Computed values

crystal  space group  system  method  remark  theoretical E_gap [eV]  lab value
tetragonal CaCuO₂  P4/mmm, no. 123  -  OFR2  -  0.00  band gap 1.5 eV
orthorhombic WSi₃O₈  Immm, no. 71  -  DFT-HSE06  -  1.36  -
trigonal NaCuCdS₂  P3m1, no. 156  -  WC  doubtful: the gap is so narrow that the bands may be crossed or inverted  0.06  -
hexagonal TiRh₃  P6₃/mmc, no. 194  -  DFT-HSE06  -  0.00  TiRh3 (Pm-3m): band gap 0 eV (a metal, no gap)
KGaPo2  I4/mcm  -  SCAN  -  0.45  -
chalcopyrite CuAlS₂  -  +3% strain applied along the [001] axis  DFT-HSE06  -  3.15  unstrained CuAlS2 (chalcopyrite, I-42d): band gap 3.5 eV
hexagonal Hf₄C₂AsTe  P6̄m2, no. 187  -  DFT-HSE06  -  0.00  -
cubic Cs₂KLaCl₆  Fm3̄m, no. 225  -  RS-DDH  -  8.23  -
triclinic VNIF₃  P1̄, no. 2  -  mBEEF  -  1.50  -
KAu2PSe4  I222  at 3 GPa  evGW0@r²SCAN  -  1.49  -
AlIn3O4  Amm2  -  evGW0@r²SCAN  -  2.66  -
orthorhombic Ca₂FeO₃  Immm, no. 71  -  DFT-HSE06  doubtful  1.74  -
orthorhombic Cd₆STe₅  C222, no. 21  -  r²SCANh  -  1.57  -
trigonal Ti₂N  P3̄m1, no. 164  fixed Hf₂N cell  BEEF-vdW  -  0.00  -
tetragonal BaMgAsBr  P4/nmm, no. 129  (110) plane strained biaxially by -1%  DD-r²SCANH+SOC  -  2.29  -
orthorhombic Ti₃GeO₈  Pmmm, no. 47  -  SOGGA11-X  -  5.25  -
monoclinic ordered Na₀.₅Li₁.₅ZrSe₃  C2, no. 5  -  DFT-HSE06  -  1.84  -
hexagonal Ti₃Ni₂Zn₃  P6̄2m, no. 189  -  DFT-HSE06  -  0.00  -
monoclinic CaGe₃S₄  Pm, no. 6  (010) plane strained biaxially by +1.2%  evGW0@r²SCAN  -  1.12  -
monoclinic K₄AuI₂Cl  P2/m, no. 10  -  DFT-PBEsol  -  3.23  -
orthorhombic ordered Mg₀.₂₅Cd₀.₇₅Se₀.₅S₀.₅  Cmm2, no. 35  -  LMBJ  -  2.62  -
rhombohedral Cd₃HgZn₃S₇  R3m, no. 160  -  DD-RSH-CAM+SOC  -  2.08  -
rhombohedral Sc₂ZnSnO₆  R3, no. 146  -  DFT-HSE06  -  4.86  -
orthorhombic CdHfO₃  Cmcm, no. 63  -  DFT-HSE06  -  4.15  -